Calculated properties

hybrid DFT (HSE06) run on tetragonal WRuCo₂ (No. 123) finished: computed band-gap energy = 0.0 eV
hybrid DFT (HSE06) run on Fr2Na3I2Br3 (C2/m) finished: computed band-gap energy = 4.6 eV
HSE06+D3(BJ) run on trigonal GeSnS₃Te (No. 156), -1.5% biaxial strain in the (0001) plane finished: computed band-gap energy = 0.0 eV
MGGAC run on tetragonal HfOSe (No. 129) finished: computed band-gap energy = 1.7 eV
TPSSh run on cubic mercuric fluoride finished: computed band-gap energy = 2.1 eV
hybrid DFT (HSE06) run on triclinic ZnCdSn₂P₃As (No. 1), +2% biaxial strain in the (001) plane finished: computed band-gap energy = 1.0 eV
DFT (LDA) run on PtCoNi2Si2 (P4mm), on the lattice of PtPdNi2Si2 finished: computed band-gap energy = 0.0 eV
DFT (r2SCAN) run on cubic Mg₄ZnCd₃Hg₄ (No. 215), on the lattice of Mg4ZnCd3In4 finished: computed band-gap energy = 0.0 eV
HISS run on monoclinic LuScIn₄S₈ (No. 12), -3% biaxial strain in the (010) plane finished: computed band-gap energy = 0.0 eV
HSEsol run on orthorhombic Ta₃W₄Mo (No. 25) finished: computed band-gap energy = 0.0 eV
HSE12s run on orthorhombic MnPtNi₄ (No. 65), -0.75% uniaxial strain along [100] finished: computed band-gap energy = 0.0 eV
DFT (PBEsol) run on orthorhombic Mg₃ZnSe₄ (No. 38) finished: computed band-gap energy = 1.9 eV
DFT (PBEsol) run on Sc3ZnAl3Si2 (P-62m) finished: computed band-gap energy = 0.0 eV
DFT (LDA) run on Ruddlesden-Popper barium orthostannate (No. 139) finished: computed band-gap energy = 2.7 eV
hybrid DFT (HSE06) run on orthorhombic CsAuS (No. 63) finished: computed band-gap energy = 2.7 eV
HISS+SOC run on double perovskite Ba₂LuNbO₆ finished: computed band-gap energy = 5.4 eV